Computed values

When a slab model of the orthorhombic Pca21 Hf0.5Zr0.5O2 (101) surface (free-standing, 6 cation layers) (polar axis c, Hf and Zr in alternate planes, with 3 H2O taken up on each face and 1 × (H⁺ taken off on the positive face and H⁺ added on the negative face) per 37 Å² cell) is calculated with r2SCAN+rVV10 (remark: not checked against measurements; sensitive to the arrangement of H), the E_vac at the face with positive polarisation charge referenced to E_vac at the face with negative polarisation charge is 1.25 eV and the ΔIP vs. bare film (bulk VBM reference, mean of both surfaces) is -0.83 eV.

We ran r2SCAN+rVV10 on a slab model of the orthorhombic Pca21 ZrO2 (001) surface (free-standing, 4 cation layers) (polar axis c, with 2 H2O taken up on each face and 1 × (H⁺ taken off on the positive face and H⁺ added on the negative face) per 27 Å² cell) (remark: not checked against measurements; sensitive to the arrangement of H) and found that its E_vac at the face with positive polarisation charge referenced to E_vac at the face with negative polarisation charge is 0.39 eV.

When a slab model of the orthorhombic Pca21 HfO2 (001) surface (free-standing, 12 cation layers) (polar axis c, with 2 H2O taken up on each face and 1 × (H⁺ taken off on the positive face and H⁺ added on the negative face) per 26 Å² cell) is calculated with r2SCAN on r2SCAN+rVV10 geometries (remark: not checked against measurements; sensitive to the arrangement of H), the E_vac at the face with positive polarisation charge referenced to E_vac at the face with negative polarisation charge is 1.29 eV.